crystal & symmetry & method & ΔE_mix vs. I-42m AgCuIn2S4 and I-42m AgCuIn2Te4 [meV per atom] \\
\hline
Ag1 Cu1 In2 S1 Te3 & Cm & DFT-PBEsol & 16.50 \\
Ag1 Cu1 In2 S2 Te2 & Fmm2 & N12 & 44.05 \\